DFT results

4H-SiC, O_i–Si_C, 4H polytype, charge +1, spin 1/2, on the quasi-cubic site of C, about C1 symmetry, nucleus: C with 4 Si at 1.87 to 1.89 Å, 5.91 Å from the atom with the most spin by PBEsol on HSE06 geometries (remark: this charge is never the stable one) -> A_iso(¹³C) 16.9 MHz, dipolar ¹³C hyperfine coupling constant T (A∥ = a_iso + 2T) 2.57 MHz, spin density integrated over the atom's Voronoi cell 0.027 electrons